Calculations on an In atom (bonded to 5 O and 1 H; to 6 O without the defect; 2.09 Å from the defect) at an O vacancy holding two H (charge +2; as one H on metal and a hydroxyl; the missing O was bonded to 3 In; nearest metals In at 1.9 Å, In at 2.2 Å, In at 2.7 Å, In at 3.1 Å and In at 3.3 Å) in a-In-Zn-O (cation ratio In:Zn = 5:1) with LAK on r2SCAN geometries (remark: such values missed their lab check, which had only other elements; a learned potential made the glass; the sign means little, as η is near 1) yield a C_Q(¹¹⁵In) of 112 MHz.

With HSE06, we obtain for Fe on Ga's site next to a vacancy of N in wurtzite GaN (P63mc) (net spin 4 μB at charge 0 and 3 μB at charge -1) (remark: a real capture probably passes through an excited state; such barriers missed their lab check, and real ones can be far lower) a classical electron capture barrier at charge 0 from the configuration coordinate diagram of 0.03 eV, an E_b (Marcus), electron capture, q = 0 of 0.03 eV, a classical hole-capture energy barrier from the crossing of the configuration-coordinate curves, initial charge -1 of 1.25 eV and a Marcus barrier for valence-band hole capture by the -1 charge state of 0.92 eV.

Calculations on Bi on Zr's site in monoclinic ZrO2 (P21/c) (net spin 1 μB at charge 0 and 0 μB at charge -1) with HISS (remark: one charge is never the lowest (negative U); the host also self-traps holes; such barriers missed their lab check, and real ones can be far lower) yield a classical hole-capture energy barrier from the crossing of the configuration-coordinate curves, initial charge -1 of 0.59 eV and a Marcus barrier for valence-band hole capture by the -1 charge state of 0.41 eV.

With r2SCAN on HSE06 geometries, we obtain for a calcium dopant on an aluminum site in α-Al2O3 (charge +1, spin 1, about C1 symmetry, nucleus: O with 3 Al at 1.86 to 1.95 Å, 1 O at 2.14 Å and 1 Ca at 2.16 Å, 2.14 Å from the atom with the most spin) (remark: in a test radical the isotropic part was over 25% off the all-electron value) an isotropic ¹⁷O hyperfine constant A_iso of -39.7 MHz and a ¹⁷O anisotropic HFCC A_aniso (A∥ = A_iso + 2A_aniso) of -33.9 MHz.

With r²SCAN, we obtain for zinc blende AlN co-doped with 12.5% Sr and 12.5% Hf on the cation sites (stress-free, one quasi-random Al36Sr6Hf6N48 cell) (remark: not checked against measurements) an a-axis lattice constant of 4.582 Å.

Calculations on a carbon dopant on a silicon site in β-Si3N4 (P6_3/m) (net spin 1 μB at charge +1 and 0 μB at charge 0) with HSE06 (remark: one vibration describes it poorly; such values missed their lab check) yield an effective vibrational energy ħΩ of the charge +1 state along the +1/0 configuration coordinate of 40 meV, an electron–phonon coupling strength (Huang–Rhys factor) in charge state 0, from the geometry of charge state +1 of 22, an effective vibrational energy ħΩ of the charge 0 state along the +1/0 configuration coordinate of 73 meV and an emission FWHM at 0 K for electron capture in charge state +1 of 0.44 eV.

Calculations on an interstitial potassium atom in zinc-blende ZnS (with the pure elements as reservoirs) with HSE06 (remark: a lower state may be missing; not checked against measurements) yield a defect formation enthalpy with the Fermi energy at midgap of 2.54 eV, a favored charge state for the Fermi level at the gap center of 1 e, an energy of formation for net charge +1 with the electron chemical potential at the VBM of 0.85 eV and an energy of formation for net charge 0 with the electron chemical potential at the VBM of 3.89 eV.

With DD-PBE0 on HSE06 geometries, we obtain for Se on P's site next to a vacancy of P in zinc-blende InP (F-43m) (charge +1, spin 1/2, about C1 symmetry) (remark: this charge is never the stable one) a total spin-up minus spin-down population of the In atoms of 0.64 electrons, a total spin-up minus spin-down population of the P atoms of 0.34 electrons and a total spin-up minus spin-down population of the Se atoms of 0.02 electrons.

With PBEsol on HSE06 geometries, we obtain for a magnesium dopant on a gallium site paired with a tin dopant on a gallium site in monoclinic Ga2O3 (charge +1, spin 1/2, on the Ga site with 6 O at a mean 2.00 Å and the Ga site with 6 O at a mean 2.00 Å, about C1 symmetry, nucleus: Sn with 6 O at 1.99 to 2.11 Å, part of the defect, 4.82 Å from the atom with the most spin) (remark: the isotropic part lacks core polarization) an a_iso(¹¹⁹Sn) of 7.64 MHz and a ¹¹⁹Sn dipolar hyperfine coupling T (A∥ = a_iso + 2T) of -0.14 MHz.

With HSE06 on r2SCAN geometries, we obtain for an O atom (bonded to 3 Ga; 3.06 Å from the defect) at an O vacancy (charge +2; the missing O was bonded to 1 In and 2 Ga; nearest metals Ga at 1.9 Å, In at 2.2 Å, Ga at 2.3 Å, Ga at 3.2 Å and Ga at 3.3 Å) in a-In-Ga-O (cation ratio In:Ga = 1:5) (remark: such values missed their lab check; a learned potential made the glass) a nuclear quadrupole coupling constant C_Q of ¹⁷O of 5.67 MHz.

With RPBE, we obtain for Ir at the coincidence interface of Cu(111) with bcc Ta(110) (one solute atom per 0.78 nm², matched at 14:10 surface cells, rotated by 10.2°, Ta strained by 3.1% and -2.7%) (remark: not checked against measurements; an idealized interface, with no sites tried inside the Ta) a minimum segregation energy over all sites, relative to a substitutional site in bulk Cu (negative if bound) of -1.12 eV.

With PBEsol on HSE06 geometries, we obtain for substitutional manganese in diamond-cubic Ge (Fd-3m) (at the measured lattice, charge -1, spin 2, about Cs symmetry, nucleus: Mn with 4 Ge at 2.46 to 2.50 Å, part of the defect and with the most spin) (remark: transition-metal guests' couplings missed their lab check; the orbital term is left out, and may be large) an A_iso(⁵⁵Mn) of -33.4 MHz and a uniaxial hyperfine parameter b of manganese-55 (defined by A∥ = a + 2b) of -7.85 MHz.